First-principles data

formula, case, method, remark, result
unsupported (111) nanosheet comprising 5 cationic layers of orthorhombic Pca21-HfO₂, "polar axis c, 1×2 cell, with 3 × (F⁻ added on the positive face and O replaced by F on the negative face) per 90 Å² cell", r²SCAN+rVV10, not checked against measurements, ⟨M–O⟩ bond length of 4-coordinated O at the negative polar (P⁻) termination 2.17 Å; average partial charge (Bader) of O with cation coordination number 4 at the negative polar surface -1.33 e
unsupported (001) nanosheet comprising 6 cationic layers of orthorhombic Pca21-Hf₀.₅Zr₀.₅O₂, "polar axis c, Hf and Zr in alternate planes, with 1 × (Cl⁻ added on the positive face and H⁺ added on the negative face) per 26 Å² cell", r²SCAN+rVV10, not checked against measurements, average metal–oxygen bond distance for O bonded to 4 cations at the positively poled surface 2.19 Å; average net atomic charge (Bader) of oxygen with 4 cation neighbors at the polarization's positive face -1.35 e
T-phase (P42/nmc) ZrO₂ (110) film with 6 layers of metal ions and vacuum on both sides, "indexed on a 3.6 × 3.6 × 5.2 Å cell, with 2 NH3 taken up on each face per 26 Å² cell", r²SCAN+rVV10, not checked against measurements; it may have no barrier to the lower form; only metastable, mean bond length of surface oxygen with 4 cation neighbours 2.23 Å; average Bader charge of 4-fold coordinated surface O -1.35 e; average M–OH bond length for surface OH coordinated to 2 cations 2.20 Å; mean Bader charge qB of surface OH species shared by 2 metal centres -0.74 e